CuIn3Sb2Te2 (space group #115)
functional: r²SCAN
strain at the best match to InP(001) that keeps its symmetry: 8.0 %
strain at the best simple match to InP(001) that keeps its symmetry: 8.0 %
strain at the best simple match to InP(001): 8.0 %

CuAl3P2Se2 (space group #115)
functional: r²SCAN
strain at the best match to InP(001) that keeps its symmetry: 7.5 %
smallest cell that fits InP(001) within 2%: 140 Å²
strain at the best simple match to InP(001) that keeps its symmetry: 7.5 %
strain at the best simple match to InP(001): 7.5 %